Simulation summary

Ca2Bi3 (110) in C2/m, 12.0 Å slab / r²SCAN+SOC (remark: doubtful: it includes the strain energy of another functional's geometry) / surface energy 0.40 J/m2
Zr2Ta3Ir in P63/mmc, (10-10) surface, 4.8 Å film / hybrid DFT (HSE06) (remark: doubtful: it includes the strain energy of another functional's geometry) / surface energy 2.56 J/m2
Zr3NbN4 (11-20) in R-3m, 8.0 Å slab / PET-OMat-S (machine-learned potential) / surface energy 2.21 J/m2
Nb2W4Mo3 (10-10) in P-3m1, 7.8 Å slab / BLYP (remark: doubtful: it includes the strain energy of another functional's geometry) / surface energy 2.36 J/m2
HfIrGe (100) in Pnma, 12.9 Å slab / r²SCAN+D3(BJ)+SOC (remark: doubtful: it includes the strain energy of another functional's geometry) / surface energy 2.37 J/m2
Sc8Te (10-10) in P-62m, 7.2 Å slab / DFT (r2SCAN) / surface energy 1.41 J/m2
IrBiSe in P21/c, (100) surface, 12.7 Å film / DFT (PBEsol) / surface energy 0.82 J/m2
MgO (11-20) in P63mc, 4.9 Å slab / DFT (PBEsol) / surface energy 1.43 J/m2; vs experiment: MgO (Fm-3m): mean surface energy = 1 J/m² (298 K, in vacuum)
CaMg2P2O8 in P-3, (10-11) surface, 3.8 Å film / MACE-MPA-0 (machine-learned potential) / surface energy 0.55 J/m2
Pb3SeTe2 in Pmmn, (010) surface, 9.5 Å film / rSCAN (remark: doubtful: it includes the strain energy of another functional's geometry) / surface energy 0.23 J/m2
Pb2SeTe (110) in Pmn21, 12.6 Å slab / DFT (PBEsol) / surface energy 0.38 J/m2
CaScPt2Al (100) in I-4m2, 6.2 Å slab / hybrid DFT (HSE06) (remark: doubtful: it includes the strain energy of another functional's geometry) / surface energy 1.17 J/m2
Cs2Y2S3Te (11-20) in P3m1, 10.3 Å slab / vdW-DF2 (remark: doubtful: it includes the strain energy of another functional's geometry) / surface energy 0.48 J/m2
Hf2Ni2Au (100) in P4/mbm, 3.5 Å slab / DFT (r2SCAN) / surface energy 2.10 J/m2
Au4Cu3 (100) in I4/mmm, 5.8 Å slab / r²SCAN+SOC (remark: doubtful: it includes the strain energy of another functional's geometry) / surface energy 1.20 J/m2
Cr8Rh in I4/mmm, (101) surface, 8.1 Å film / hybrid DFT (HSE06) (remark: doubtful: it includes the strain energy of another functional's geometry) / surface energy 3.35 J/m2
ScAg8 (110) in I4/mmm, 12.2 Å slab / LDA (VWN) (remark: doubtful: it includes the strain energy of another functional's geometry) / surface energy 1.20 J/m2
NiSn2 in Pnma, (010) surface, 8.0 Å film / TM (remark: doubtful: it includes the strain energy of another functional's geometry) / surface energy 1.16 J/m2
Ta4CN (010) in C2/m, 6.2 Å slab / HISS (remark: doubtful: it includes the strain energy of another functional's geometry) / surface energy 3.70 J/m2
MgLaPd (10-10) in P-62m, 19.8 Å slab / hybrid DFT (HSE06) (remark: doubtful: it includes the strain energy of another functional's geometry) / surface energy 1.01 J/m2
NbRhNi in Amm2, (100) surface, 17.3 Å film / PET-OMat-S (machine-learned potential) / surface energy 2.27 J/m2
Ta3W2Mo (11-20) in P3m1, 4.6 Å slab / EAM (force field) / surface energy 2.21 J/m2
BaO (10-10) in P63/mmc, 7.8 Å slab / SevenNet-l3i5 (machine-learned potential) / surface energy 0.41 J/m2
CsMgTlCl6 (11-20) in P312, 9.9 Å slab / DFT (PBEsol) / surface energy 0.18 J/m2
Pb3SnS3Se (11-20) in R3m, 8.4 Å slab / PET-OMAD-S (machine-learned potential) / surface energy 0.31 J/m2
InGa2BAs4 (11-20) in R3m, 5.9 Å slab / DFT (PBEsol) / surface energy 0.44 J/m2
CsCdInP2 in C2/m, (100) surface, 20.5 Å film / rev-vdW-DF2 (remark: doubtful: it includes the strain energy of another functional's geometry) / surface energy 0.35 J/m2
rock-salt YSe in Fm-3m, (001) surface, 14.2 Å film / PET-OMAD-S (machine-learned potential) / surface energy 0.49 J/m2
Fr2Na3I5 (010) in C2/m, 9.9 Å slab / hybrid DFT (HSE06) (remark: doubtful: it includes the strain energy of another functional's geometry) / surface energy 0.15 J/m2
Au2Ga2Sn (0001) in P63/mmc, 19.1 Å slab / PET-MAD-S 1.6 (machine-learned potential) / surface energy 0.76 J/m2
CsScGeBr6 (11-20) in P312, 14.0 Å slab / DFT (r2SCAN) / surface energy 0.11 J/m2
AuZn2Ga in P4/mmm, (110) surface, 12.3 Å film / r²SCAN+SOC / surface energy 0.50 J/m2